rev-vdW-DF2 predicts that (CH3)3CN on Mo(110) (periodic surface cell of 1.75 square nanometres) (remark: not checked against measurements) has an adlayer energy of formation normalized per adsorbate, 0.6 adsorbates per nm², reference gases CH4, NH3 and H2 of 0.67 eV, an adlayer energy of formation normalized per adsorbate, 1.1 adsorbates per nm², reference gases CH4, NH3 and H2 of 0.64 eV, an adlayer energy of formation normalized per adsorbate, 1.7 adsorbates per nm², reference gases CH4, NH3 and H2 of 0.63 eV, an adlayer energy of formation normalized per adsorbate, 2.3 adsorbates per nm², reference gases CH4, NH3 and H2 of 0.61 eV, an adlayer energy of formation normalized per adsorbate, 2.9 adsorbates per nm², reference gases CH4, NH3 and H2 of 0.76 eV and an adlayer energy of formation normalized per adsorbate, 3.4 adsorbates per nm², reference gases CH4, NH3 and H2 of 0.96 eV. r2SCAN on r2SCAN+rVV10 geometries predicts that a surface Ru atom (bonded to 6 Al and 4 Ru, and to Cl of the adsorbate; 0.2 Å above the adsorbate-free surface's top heavy atom; one of 4 alike) beside intact adsorbed NbCl5 on pristine RuAl(110) (θ = 1.00 nm⁻²) (remark: at best metastable, as a reacted form is lower) has a Bader charge on Ru in the ground state of -1.44 e and a Bader charge of Ru with the core hole (hole charge included) of -1.32 e. RPBE//r2SCAN+rVV10 gives the reaction Ti(hfac)2* + 2 F* → Ti vacancy + TiF2(hfac)2(g) at a top Ti atom (originally bonded to 4 O and 2 F) on fluorinated anatase TiO2 (101) slab with 10.3 F atoms per square nanometre (in-plane supercell area: 1.16 nm2) (remark: not checked against measurements; a state may be metastable; crowded by its periodic images) a desorption energy (E_des) of the etch product of -0.66 eV. transition-state theory on r2SCAN+rVV10 predicts that the reaction Si-O + HF → Si-F + H-O of one molecule with one Si-O bond in amorphous SiOₓ with x = 1.5 (modelled as Si44O66) (at one 1.64 Å bond picked as typical, with the attacked Si bonded to 4 O, and the leaving O to 2 Si at an angle of 124° to the bond) (remark: not checked against measurements; the glass is a bond-switching model; the highest of 2 saddles; no tunnelling or back reaction) has a log₁₀(k0/s⁻¹) at 900 °C, with the zero-point term absorbed into the prefactor k0 of 12.2. PBEsol on HSE06 geometries predicts that Fe on Ga's site next to a vacancy of N in wurtzite GaN [P63mc] (charge +3, spin 5/2, about C3v symmetry, nucleus: Ga with 4 N at 1.91 to 2.00 Å and 1 Fe at 2.71 Å, 2.71 Å from the atom with the most spin, mean of 3 alike) (remark: the isotropic part lacks core polarization) has a Fermi contact term for ⁶⁹Ga of 6.00 MHz and an axial hyperfine coupling constant b of ⁶⁹Ga (with A∥ = a + 2b) of 1.33 MHz. r2SCAN-D4//ωB97X-D3(BJ) gives H⁺ fragment ion production via e⁻ + B2(OH)4 → HOB(OH)B(O)OH + H⁺ + 2e⁻ in the gas phase (parent molecule: tetrahydroxydiboron) (remark: not checked against measurements) a thermochemical reaction threshold ΔE(0 K) of 17.79 eV. scalar-relativistic Hartree-Fock gives the He–As pair (neutral atoms, isolated) (lowest-energy electronic solution found, vs. two non-interacting atoms) (remark: not checked against measurements) an E_int at R = 0.7 Å of 58.47 eV, an E_int at R = 0.8 Å of 35.75 eV, an E_int at R = 0.9 Å of 22.37 eV, an E_int at R = 1 Å of 14.48 eV, an E_int at R = 1.1 Å of 9.791 eV and an E_int at R = 1.2 Å of 6.992 eV. PBEsol predicts that rutile TiO2 with 1 Al for Ti and 1 interstitial Li in 16 formula units (lowest arrangement found, stress-free, space group Cm, the ideal rutile cell's axes a ≤ b, single domain at 0 K and fixed strain) (remark: the same calculation in r2SCAN+rVV10 missed its lab check; the rutile cell can't hold a distortion that may lower it; undoped rutile TiO2 comes out much too soft) has a static relative permittivity εr (lowest principal value) of 84.2, an intermediate principal component of the diagonalized static dielectric tensor of 100 and a maximum principal static relative permittivity of 180. r2SCAN+rVV10 predicts that wurtzite GaN doped with Si (12.5% of cation sites), charge-compensated by cation vacancies (4.17% of cation sites) (0 GPa, one Ga40Si6N48 quasirandom supercell, spatially uniform +P to −P switching through P6_3/mmc) has an average anion displacement relative to the cations of 1.262 Å and a Z* of an anion averaged over its travel of -2.98 e. HSE06 on r2SCAN+rVV10 geometries predicts that a 6-layer stack of InSe in AbbA BccB CaaC AbbA BccB CaaC stacking (sites labeled bottom to top, uppercase for anions and lowercase for cations) (remark: not checked against measurements) has an energy of the valence band top at the Gamma point measured from the vacuum level above of -5.845 eV, a share of the VBM partial charge density in layer 1 from the bottom of 7 %, a share of the VBM partial charge density in layer 2 from the bottom of 18 %, a share of the VBM partial charge density in layer 3 from the bottom of 26 %, a share of the VBM partial charge density in layer 4 from the bottom of 26 % and a share of the VBM partial charge density in layer 5 from the bottom of 17 %. PBEsol gives oxygen-deficient Al-doped rutile TiO2 (2 Ti-site Al and 1 O vacancy in 8 f.u.) (space group Cm, lowest-energy configuration sampled, fully relaxed at zero pressure, a ≤ b in the parent rutile frame) (remark: not checked against measurements; a lower form of the rutile cell exists) a unit-cell edge length a of 4.549 Å, a b lattice parameter of 4.549 Å, a c-axis length of 2.948 Å, a V/Z of 30.48 Å3 and a max(abs(α − 90°), abs(β − 90°), abs(γ − 90°)) of 1.9 degrees. PBE0-D3(BJ) predicts that gaseous Mo(acac)3 (acac: acetylacetonato) has an electric dipole moment of 0.03 D, an orbital energy of the HOMO of -4.91 eV, a computed energy difference between the LUMO and the HOMO of 3.21 eV, a zero point energy of 890.7 kJ mol⁻¹, a S° at T = 298 K of 716 J/(mol K) and a harmonic vibrational frequency of the most intense IR band of 1623 1/cm. r2SCAN on r2SCAN+rVV10 geometries gives a substrate-free ZrO2 film 4 cation layers thick, cut parallel to the (110) plane of the non-polar Pbcn crystal (indexed with a = 5.0 Å, b = 5.6 Å, c = 5.2 Å, coverage of 3 H2O per 39 Å² on each surface) (remark: the same calculation in r2SCAN+rVV10 missed its lab check; the Pbcn crystal isn't quite a minimum; it may have no barrier to the lower form; only metastable) a surface formation energy (mean of both faces, relative to the crystal and free H2O at 0 K) of -0.3 J/m^2 and an adsorption energy per H2O relative to the bare film (negative if favorable) of -1.476 eV. harmonic transition-state theory on rev-vdW-DF2 gives the dissociation of adsorbed SiN into adsorbed N and Si on the Ni/Si-terminated NiSi(111) surface (remark: this method missed its lab check on barriers; a lower minimum than the products' lies just after the saddle) a log10 of the site-normalized backward rate constant in s⁻¹ at unit coverages, 300 °C of 3.2. HSE06 on r2SCAN geometries gives an In atom (neighbours O at 2.08, 2.13, 2.27, 2.29 and 2.32 Å; H at 1.95 Å; nearest metal Zn at 3.18 Å; 1.95 Å from the defect) at an O vacancy holding one H (charge +1; as H on metal; the missing O was bonded to 4 In; nearest metals In at 2.1 Å, In at 2.3 Å, In at 2.3 Å, In at 2.5 Å and Ga at 3.5 Å) in a-In–Ga–Zn–O with cation ratio In:Ga:Zn = 3:1:2 (remark: such values missed their lab check, which had only other elements; a learned potential made the glass) a ¹¹⁵In C_Q of 267 MHz and an EFG asymmetry parameter η of 0.69. harmonic transition-state theory on r2SCAN+rVV10//rev-vdW-DF2 gives the dissociation step *CNH2 → *NH2 + *C on the (100) facet of HfN terminated by both Hf and N (remark: the same calculation in rev-vdW-DF2 missed its lab check on barriers; the program warned about an electronic state) a log10 of the forward rate constant in s⁻¹ at 200 °C of 8.5, a log10 of the forward rate constant in s⁻¹ at 300 °C of 9.3, a log10 of the forward rate constant in s⁻¹ at 400 °C of 10.0 and a log10 of the site-normalized backward rate constant in s⁻¹ at unit coverages, 300 °C of -1.3.